Computed values

With r2SCAN+rVV10, we obtain for La2Sc3S6 in C2/m, no. 12 a volumetric mass density of 4.10 g cm⁻³, an energy relative to competing phases of 46 meV/atom, a cohesive energy of the solid of 5.88 eV atom⁻¹ and an electronic density of states at the Fermi level N(EF) of 0.47 per eV per atom. With r2SCAN+U, we obtain for Mn3Ta2O8 in C2/c a volumetric mass density of 7.01 g cm⁻³ and an energy relative to competing phases of 5 meV/atom.